First-principles data

At the TM level, BaCrS₂ in P4/nmm, tetragonal shows a net magnetization of 1.00 Bohr magnetons per atom. At the HSE06 level, neptunium monosulfide in Fm-3m, cubic (ε_biax = +2.4% in the (001) plane) (remark: doubtful: the cells may be in different spin or electronic states, so their differences needn't come from the stated change) shows a net magnetization of 2.12 Bohr magnetons per atom. At the mBEEF level, Mn₅O₁₂V₄ in C2/c, monoclinic shows a net magnetization of 1.48 Bohr magnetons per atom. At the GAM level, FeTi2Ge2 in P4/mbm (remark: doubtful: it relaxed to a cell whose proportions differ from the given one's by over 8%) shows a net magnetization of 0.45 Bohr magnetons per atom.